Computed values

At the r²SCAN level, Nb₂PdSn₂ (P6₃/mmc) shows a mean atomic volume of 20 Å³/atom. At the r2SCAN+U level, MgZnGa2O5 (C2/m) (no spin) shows a mean atomic volume of 10 Å³/atom.